First-principles data

## chd adsorbed on Si-terminated tetragonal WSi2(112), chd: 1,3-cyclohexadiene
rev-vdW-DF2 results
ΔZPE_ads: 0.05 eV
q<sub>Bader</sub>(ads): -1.07 e
adsorption-induced work function shift Δφ for a surface area of 1.24 nm² per adsorbate: -0.46 eV
wavenumber of the stiffest harmonic adsorbate mode: 3075 1/cm

## CH<sub>3</sub>CCH on the mixed cobalt/silicon-terminated CoSi<sub>2</sub> (110) surface
rev-vdW-DF2 results
ΔZPE_ads: 0.09 eV
q<sub>Bader</sub>(ads): -1.44 e
adsorption-induced work function shift Δφ for a surface area of 1.21 nm² per adsorbate: -0.34 eV
wavenumber of the stiffest harmonic adsorbate mode: 2995 1/cm

## CH<sub>3</sub>CCC(CH<sub>3</sub>)O* on mixed Ru/Si-terminated RuSi(110) (CsCl structure)
rev-vdW-DF2 results
ΔZPE_ads: 0.06 eV
q<sub>Bader</sub>(ads): -1.49 e
adsorption-induced work function shift Δφ for a surface area of 0.97 nm² per adsorbate: -0.89 eV
wavenumber of the stiffest harmonic adsorbate mode: 3052 1/cm

## CH<sub>3</sub>CCH adsorbed on the Al-terminated Al<sub>3</sub>Ta(110) surface
rev-vdW-DF2 results
ΔZPE_ads: 0.05 eV
q<sub>Bader</sub>(ads): -1.63 e
adsorption-induced work function shift Δφ for a surface area of 1.4 nm² per adsorbate: -0.13 eV
wavenumber of the stiffest harmonic adsorbate mode: 2976 1/cm

## C6H6 adsorbed on Ru(0001)
rev-vdW-DF2 results
ΔZPE_ads: -0.07 eV
q<sub>Bader</sub>(ads): -0.34 e
adsorption-induced work function shift Δφ for a surface area of 1.02 nm² per adsorbate: -1.01 eV
wavenumber of the stiffest harmonic adsorbate mode: 3066 1/cm

## CH3CH2CH2CH3 adsorbed on Si-terminated NbSi2(10-12)
rev-vdW-DF2 results
ΔZPE_ads: 0 eV
q<sub>Bader</sub>(ads): -0.06 e
adsorption-induced work function shift Δφ for a surface area of 1.53 nm² per adsorbate: -0.10 eV
wavenumber of the stiffest harmonic adsorbate mode: 2996 1/cm

## BF<sub>3</sub> adsorbed on the Rh(111) surface
rev-vdW-DF2 results
ΔZPE_ads: 0.01 eV
q<sub>Bader</sub>(ads): -0.07 e
adsorption-induced work function shift Δφ for a surface area of 1.01 nm² per adsorbate: -0.04 eV
wavenumber of the stiffest harmonic adsorbate mode: 1383 1/cm

## C2H6 adsorbed on Mo(110)
rev-vdW-DF2 results
ΔZPE_ads: -0.01 eV
q<sub>Bader</sub>(ads): -0.05 e
adsorption-induced work function shift Δφ for a surface area of 1.12 nm² per adsorbate: -0.36 eV
wavenumber of the stiffest harmonic adsorbate mode: 3014 1/cm

## AlCl adsorbed on the Al-terminated RuAl(100) surface
rev-vdW-DF2 results
ΔZPE_ads: 0.03 eV
q<sub>Bader</sub>(ads): -0.70 e
adsorption-induced work function shift Δφ for a surface area of 1.07 nm² per adsorbate: 0.60 eV
wavenumber of the stiffest harmonic adsorbate mode: 267 1/cm

## cyclo[CH<sub>2</sub>CH<sub>2</sub>CH<sub>2</sub>CH<sub>2</sub>CH<sub>2</sub>CH<sub>2</sub>CH<sub>2</sub>CH<sub>2</sub>] on Si-terminated PtSi(011) (axes b < a < c)
rev-vdW-DF2 results
ΔZPE_ads: -0.01 eV
q<sub>Bader</sub>(ads): -0.06 e
adsorption-induced work function shift Δφ for a surface area of 1.58 nm² per adsorbate: -0.14 eV
wavenumber of the stiffest harmonic adsorbate mode: 2957 1/cm

## Al(hfac)I2 adsorbed on Al-terminated θ-CuAl2(001), hfac: hexafluoroacetylacetonate
rev-vdW-DF2 results
remark: an adsorbate has partly split; some starts fell apart, so it may be short-lived
ΔZPE_ads: -0.05 eV
q<sub>Bader</sub>(ads): -2.31 e
adsorption-induced work function shift Δφ for a surface area of 1.83 nm² per adsorbate: 0.79 eV
wavenumber of the stiffest harmonic adsorbate mode: 3080 1/cm

## CH<sub>4</sub> on the mixed hafnium/nitrogen-terminated HfN (100) surface
rev-vdW-DF2 results
remark: the program warned about an electronic state
ΔZPE_ads: 0.03 eV
q<sub>Bader</sub>(ads): -0.05 e
adsorption-induced work function shift Δφ for a surface area of 1.03 nm² per adsorbate: -0.18 eV
wavenumber of the stiffest harmonic adsorbate mode: 3062 1/cm

## SiHBr<sub>3</sub>/C49-TiSi<sub>2</sub>(021) (Si-terminated, a < c < b)
rev-vdW-DF2 results
ΔZPE_ads: 0.02 eV
q<sub>Bader</sub>(ads): -0.04 e
adsorption-induced work function shift Δφ for a surface area of 1.36 nm² per adsorbate: -0.23 eV
wavenumber of the stiffest harmonic adsorbate mode: 2210 1/cm

## HCHO adsorbed on Ni/Si-terminated NiSi(010) (axes b < a < c)
rev-vdW-DF2 results
ΔZPE_ads: 0.11 eV
q<sub>Bader</sub>(ads): -1.40 e
adsorption-induced work function shift Δφ for a surface area of 1.16 nm² per adsorbate: -0.08 eV
wavenumber of the stiffest harmonic adsorbate mode: 2972 1/cm

## SiI<sub>3</sub>OH on Si-terminated h-MoSi<sub>2</sub>(10-11)
rev-vdW-DF2 results
ΔZPE_ads: 0.01 eV
q<sub>Bader</sub>(ads): 0.02 e
adsorption-induced work function shift Δφ for a surface area of 1.07 nm² per adsorbate: -0.12 eV
wavenumber of the stiffest harmonic adsorbate mode: 3329 1/cm

## AlCp adsorbed on Al-terminated γ-TiAl(110)
rev-vdW-DF2 results
ΔZPE_ads: 0.03 eV
q<sub>Bader</sub>(ads): -0.03 e
adsorption-induced work function shift Δφ for a surface area of 1.37 nm² per adsorbate: -0.43 eV
wavenumber of the stiffest harmonic adsorbate mode: 3151 1/cm

## AlBrI<sub>2</sub> adsorbed on the Al-terminated Al<sub>3</sub>Ti(110) surface
rev-vdW-DF2 results
ΔZPE_ads: 0 eV
q<sub>Bader</sub>(ads): -1.21 e
adsorption-induced work function shift Δφ for a surface area of 1.4 nm² per adsorbate: 0.35 eV
wavenumber of the stiffest harmonic adsorbate mode: 267 1/cm

## CpH adsorbed on N-terminated ε-TaN(10-11)
rev-vdW-DF2 results
ΔZPE_ads: -0.01 eV
q<sub>Bader</sub>(ads): -1.26 e
adsorption-induced work function shift Δφ for a surface area of 1.12 nm² per adsorbate: -0.16 eV
wavenumber of the stiffest harmonic adsorbate mode: 3019 1/cm

## AlClF<sub>2</sub> on the mixed aluminum/rhodium-terminated RhAl (110) surface
rev-vdW-DF2 results
remark: some starts fell apart, so it may be short-lived
ΔZPE_ads: 0.02 eV
q<sub>Bader</sub>(ads): -0.20 e
adsorption-induced work function shift Δφ for a surface area of 1.01 nm² per adsorbate: 0.76 eV
wavenumber of the stiffest harmonic adsorbate mode: 812 1/cm

## tmeda adsorbed on Ni(111), tmeda: tetramethylethylenediamine
rev-vdW-DF2 results
ΔZPE_ads: 0.05 eV
q<sub>Bader</sub>(ads): 0.08 e
adsorption-induced work function shift Δφ for a surface area of 0.85 nm² per adsorbate: -2.05 eV
wavenumber of the stiffest harmonic adsorbate mode: 3023 1/cm

## CH3NCH2 adsorbed on W(110)
rev-vdW-DF2 results
ΔZPE_ads: 0 eV
q<sub>Bader</sub>(ads): -0.91 e
adsorption-induced work function shift Δφ for a surface area of 1.14 nm² per adsorbate: -0.60 eV
wavenumber of the stiffest harmonic adsorbate mode: 3007 1/cm

## AlCl adsorbed on the Cu(111) surface
rev-vdW-DF2 results
ΔZPE_ads: 0.04 eV
q<sub>Bader</sub>(ads): 0.79 e
adsorption-induced work function shift Δφ for a surface area of 0.9 nm² per adsorbate: 0.23 eV
wavenumber of the stiffest harmonic adsorbate mode: 557 1/cm

## CH<sub>3</sub>CCH adsorbed on the Si-terminated TaSi<sub>2</sub>(10-12) surface
rev-vdW-DF2 results
ΔZPE_ads: 0.08 eV
q<sub>Bader</sub>(ads): -1.55 e
adsorption-induced work function shift Δφ for a surface area of 1.53 nm² per adsorbate: -0.29 eV
wavenumber of the stiffest harmonic adsorbate mode: 3002 1/cm

## CF2O adsorbed on Ir(111)
rev-vdW-DF2 results
ΔZPE_ads: 0 eV
q<sub>Bader</sub>(ads): -0.66 e
adsorption-induced work function shift Δφ for a surface area of 1.03 nm² per adsorbate: 0.34 eV
wavenumber of the stiffest harmonic adsorbate mode: 1000 1/cm

## SiBr3CH3 adsorbed on Si-terminated Mo3Si(110)
rev-vdW-DF2 results
remark: an adsorbed state has a lower form, perhaps behind a barrier
ΔZPE_ads: 0.01 eV
q<sub>Bader</sub>(ads): 0.00 e
adsorption-induced work function shift Δφ for a surface area of 1.35 nm² per adsorbate: -0.58 eV
wavenumber of the stiffest harmonic adsorbate mode: 3034 1/cm

## Al(MeCp)(CH3)2 adsorbed on Al/Sc-terminated Al3Sc(111)
rev-vdW-DF2 results
remark: some starts fell apart, so it may be short-lived
ΔZPE_ads: -0.03 eV
q<sub>Bader</sub>(ads): -0.60 e
adsorption-induced work function shift Δφ for a surface area of 1.16 nm² per adsorbate: -0.41 eV
wavenumber of the stiffest harmonic adsorbate mode: 3131 1/cm

## TiBr<sub>3</sub> on the mixed nitrogen/titanium-terminated TiN (100) surface
rev-vdW-DF2 results
ΔZPE_ads: 0.03 eV
q<sub>Bader</sub>(ads): -0.37 e
adsorption-induced work function shift Δφ for a surface area of 1.07 nm² per adsorbate: 0.96 eV
wavenumber of the stiffest harmonic adsorbate mode: 314 1/cm

## SiH2Cl2 adsorbed on Si-terminated HfSi(210) (axes b < c < a)
rev-vdW-DF2 results
ΔZPE_ads: -0.02 eV
q<sub>Bader</sub>(ads): -1.01 e
adsorption-induced work function shift Δφ for a surface area of 1.07 nm² per adsorbate: 0.25 eV
wavenumber of the stiffest harmonic adsorbate mode: 2160 1/cm

## Al(acetylacetonate)Cl<sub>2</sub>/IrAl(110) (Al/Ir-terminated), acac: acetylacetonate
rev-vdW-DF2 results
remark: some starts fell apart, so it may be short-lived
ΔZPE_ads: 0 eV
q<sub>Bader</sub>(ads): -1.18 e
adsorption-induced work function shift Δφ for a surface area of 1.79 nm² per adsorbate: -0.19 eV
wavenumber of the stiffest harmonic adsorbate mode: 3031 1/cm

## CH<sub>3</sub>CH(CH<sub>3</sub>)NH<sub>2</sub> on the mixed aluminum/nickel-terminated NiAl (110) surface
rev-vdW-DF2 results
ΔZPE_ads: 0.06 eV
q<sub>Bader</sub>(ads): -0.09 e
adsorption-induced work function shift Δφ for a surface area of 0.94 nm² per adsorbate: -1.16 eV
wavenumber of the stiffest harmonic adsorbate mode: 3342 1/cm

## AlCpCl2 adsorbed on Al/Co-terminated CoAl(110)
rev-vdW-DF2 results
ΔZPE_ads: -0.04 eV
q<sub>Bader</sub>(ads): -0.79 e
adsorption-induced work function shift Δφ for a surface area of 0.91 nm² per adsorbate: -0.02 eV
wavenumber of the stiffest harmonic adsorbate mode: 3052 1/cm

## SiH<sub>3</sub>CH<sub>2</sub>CHCH<sub>2</sub> on Ni-terminated delta-Ni<sub>2</sub>Si(100) (axes b < a < c)
rev-vdW-DF2 results
ΔZPE_ads: 0.01 eV
q<sub>Bader</sub>(ads): -0.05 e
adsorption-induced work function shift Δφ for a surface area of 1.05 nm² per adsorbate: -0.45 eV
wavenumber of the stiffest harmonic adsorbate mode: 3111 1/cm